Simulation summary

When a Zr atom (in C12H33N4Zr; bonded to 4 N, and to O of the surface) of reacted Zr(NEtMe)4 (turned into C12H33N4Zr (with H from the slab, on O)) on a-Al2O3 (7.2 OH/nm²) (adsorbed at a surface density of 0.45 × 10¹⁴ per cm²) is calculated with PBEsol ΔSCF on r²SCAN+rVV10 geometries (remark: its lab check passed, but had no case like this; one small patch, and a learned potential made the glass; the surface is metastable, as it has a lower form; its calibration, in a metal, may not carry over; other products may be lower; less sure for a transition metal in a compound), the Zr 3d5/2 binding energy (referenced to the vacuum level of the adsorbate-free surface, calibrated to one measured line) is 185.40 eV.
We ran RPBE//rev-vdW-DF2 on BH2N(C(CH3)(NCH3))(CH3)* → Me-amd* + BH2* on the Ru(10-11) surface (Me-amd: N,N'-dimethylacetamidinate) (remark: a lower, chelated state may have been missed) and found that its forward barrier E_a,fwd, referenced to the adsorbed reactant is 1.11 eV.
We ran r2SCAN on an O atom (bonded to 3 In, 1 Ga and 1 Zn; to 1 In, 1 Ga and 1 Zn without the defect; 3.82 Å from the defect) at an O vacancy (charge +2; the missing O was bonded to 1 In, 1 Ga and 1 Zn; nearest metals In at 2.1 Å, Ga at 2.1 Å, Zn at 2.4 Å, In at 3.2 Å and Ga at 3.3 Å) in amorphous In-Ga-Zn-O (In:Ga:Zn = 3:1:1) (remark: such values missed their lab check; a learned potential made the glass; the sign means little, as η is near 1) and found that its nuclear quadrupole coupling constant C_Q of ¹⁷O is -2.66 MHz and its η (EFG) is 0.94.
We ran LAK ΔSCF on r²SCAN geometries on a Zn atom (neighbours O at 1.92, 1.95 and 2.02 Å; H at 1.80 and 1.89 Å; nearest metal Ga at 3.11 Å; 1.79 Å from the defect) at an O vacancy holding two H (charge 0; as two H on metals; the missing O was bonded to 1 In, 1 Ga and 1 Zn; nearest metals Zn at 1.8 Å, Ga at 2.1 Å, In at 2.6 Å, Ga at 3.1 Å and Ga at 3.2 Å) in amorphous In-Ga-Zn-O (In:Ga:Zn = 1:2:1) (remark: not checked against measurements; a learned potential made the glass) and found that its Zn 2p core-level shift (CLS) from the mean Zn binding energy in the pristine film is -0.11 eV.